Y3RhIr2 in Cmmm; DFT (r2SCAN); average Bader volume per Y atom: 13.9 Å^3; average Bader volume per Rh atom: 24.3 Å^3; average Bader volume per Ir atom: 26.8 Å^3
LaGaV2O8 in P-3m1; DFT (r2SCAN); average Bader volume per La atom: 18.9 Å^3; average Bader volume per Ga atom: 6.8 Å^3; average Bader volume per V atom: 7.5 Å^3; average Bader volume per O atom: 15.7 Å^3
Hf(HPO3)2 in P-3m1; r2SCAN+rVV10; average Bader volume per Hf atom: 9.8 Å^3; average Bader volume per H atom: 9.2 Å^3; average Bader volume per P atom: 3.5 Å^3; average Bader volume per O atom: 16.5 Å^3
TmPd2Ge in Pnma; DFT (r2SCAN); average Bader volume per Tm atom: 15.2 Å^3; average Bader volume per Pd atom: 19.8 Å^3; average Bader volume per Ge atom: 16.0 Å^3
DyNi4Au in F-43m; DFT (r2SCAN); average Bader volume per Dy atom: 13.9 Å^3; average Bader volume per Ni atom: 12.2 Å^3; average Bader volume per Au atom: 19.6 Å^3
Sc2AgSe in Cmcm; DFT (r2SCAN); average Bader volume per Sc atom: 12.1 Å^3; average Bader volume per Ag atom: 29.0 Å^3; average Bader volume per Se atom: 29.4 Å^3
TlAcSe2 in R-3m; r2SCAN+rVV10; average Bader volume per Tl atom: 33.0 Å^3; average Bader volume per Ac atom: 26.1 Å^3; average Bader volume per Se atom: 38.1 Å^3
UTeBr3 in P2/c; r2SCAN+rVV10; average Bader volume per U atom: 21.0 Å^3; average Bader volume per Te atom: 41.9 Å^3; average Bader volume per Br atom: 37.3 Å^3
La2Rh3Ga in R-3m; DFT (r2SCAN); average Bader volume per La atom: 20.0 Å^3; average Bader volume per Rh atom: 19.9 Å^3; average Bader volume per Ga atom: 14.6 Å^3
RbMgCdF6 in C2/m; DFT (r2SCAN); average Bader volume per Rb atom: 26.2 Å^3; average Bader volume per Mg atom: 4.5 Å^3; average Bader volume per Cd atom: 14.1 Å^3; average Bader volume per F atom: 15.1 Å^3
Pd8Zn2S in Immm; DFT (r2SCAN); average Bader volume per Pd atom: 15.9 Å^3; average Bader volume per Zn atom: 11.3 Å^3; average Bader volume per S atom: 13.2 Å^3
SrTa2Nb2O6 in P4/mmm; DFT (r2SCAN); average Bader volume per Sr atom: 16.8 Å^3; average Bader volume per Ta atom: 11.7 Å^3; average Bader volume per Nb atom: 13.2 Å^3; average Bader volume per O atom: 12.2 Å^3
La3Ag2Au in P4/mmm; DFT (r2SCAN); average Bader volume per La atom: 24.2 Å^3; average Bader volume per Ag atom: 30.3 Å^3; average Bader volume per Au atom: 31.5 Å^3
Ba4Se3S in Pmmm; r2SCAN+rVV10; average Bader volume per Ba atom: 28.4 Å^3; average Bader volume per Se atom: 43.0 Å^3; average Bader volume per S atom: 39.4 Å^3
ZrAl7 in Fm-3m; DFT (r2SCAN); average Bader volume per Zr atom: 16.2 Å^3; average Bader volume per Al atom: 16.9 Å^3
HfVFe in Imma; DFT (r2SCAN); average Bader volume per Hf atom: 15.1 Å^3; average Bader volume per V atom: 13.7 Å^3; average Bader volume per Fe atom: 17.0 Å^3